Within DFT (r2SCAN), BaAu2As2 (C2/m, No. 12) is found to have a R(450 nm) of 46 %, a R(550 nm) of 48 %, a R(633 nm) of 48 % and a R(650 nm) of 49 %.
Within DFT (r2SCAN), SrAgIn11 (C2/m, No. 12) is found to have a R(450 nm) of 83 %, a R(550 nm) of 82 %, a R(633 nm) of 82 % and a R(650 nm) of 82 %.